Computed values

formula & symmetry & theory & total magnetic moment per atom [μB/atom] \\
\hline
Ir2Cd3 & P4132, #213 & r²SCAN & 0.00 \\
stannite CuZn2GaSe4 & I-42m & HSE06 & 0.00 \\
CsAsO3 & Pbcm, #57 & r2SCAN+rVV10 & 0.00 \\
KNi34Zn23GaGe5 & Cmmm, #65 & r²SCAN & 0.00 \\
Rb4SrCl6 & R-3c, #167 & r2SCAN+rVV10 & 0.00 \\
HgZn4Te3Se2 & P1, #1 & r2SCAN+rVV10 & 0.00 \\
Zn47Cr15Sn2N64 & Cm, #8 & r²SCAN & 0.00 \\
CsBO2 & P41212, #92 & r2SCAN+rVV10 & 0.00 \\
Bi3Ga5O12 & C2/c, #15 & r2SCAN+rVV10 & 0.00 \\
Cs2MgS3 & P-1, #2 & r2SCAN+rVV10 & 0.00 \\
YZrRe4 & P63mc, #186 & r²SCAN & 0.00 \\
MnZn5In11AlSn6Sb24 & P1, #1 & r²SCAN & 0.00 \\